Computed values

YCaS₂ [P4/mmm, No. 123], (110) surface plane, 11.0 Å film | HSE06 (remark: doubtful: it includes the strain energy of another functional's geometry) | specific surface energy 0.57 J/m^2
AlCr₂C [R-3m, No. 166], (11-20) surface plane, 4.2 Å film | r2SCAN | specific surface energy 2.19 J/m^2
Mn₂La₃N₅ [Immm, No. 71], (100) surface plane, 3.6 Å film | PBEsol+SOC (remark: not the ground state) | specific surface energy 1.11 J/m^2
Al₈Rh [I4/mmm, No. 139], (100) surface plane, 8.4 Å film | r2SCAN | specific surface energy 1.07 J/m^2
ZrAg₂Cl₆ [R-3, No. 148], (11-20) surface plane, 9.9 Å film | PBEsol | specific surface energy 0.21 J/m^2
Zn₃Cd₂S₂Se₃ [Imm2, No. 44], (100) surface plane, 6.0 Å film | BEEF-vdW (remark: doubtful: it includes the strain energy of another functional's geometry) | specific surface energy 0.39 J/m^2
Cu₂NaKTe₂ [P-3m1, No. 164], (11-20) surface plane, 11.0 Å film | LDA (remark: doubtful: it includes the strain energy of another functional's geometry) | specific surface energy 0.53 J/m^2
CdHgS2 [I-42d], (110) surface, 8.3 Å film | optB88-vdW (remark: doubtful: it includes the strain energy of another functional's geometry) | specific surface energy 0.45 J/m^2